First-principles data

HSE06 (relaxed in HSE06) gives O interstitial defect in amorphous InGaZnO4 (at a site where it rests at charge 0 as a peroxide ion, with O bonded to Ga at 1.98 Å, Zn at 2.23 Å, In at 2.25 Å, and O bonded to Ga at 1.97 Å, Zn at 2.43 Å) (remark: a learned potential made the glass; not checked against measurements, and a related check on crystals missed; the RPA puts such levels lower in energy; one site in one model) a (-2/0) charge transition level below the CBM of 1.38 eV.